Computed values

We ran DFT (r2SCAN) on Re8USc3 [P3m1] (remark: doubtful: the cell and its end members may not have kept one structure) and found that its energy of mixing from URe2 and ScRe2 in the P63/mmc structure is 14.99 meV/atom.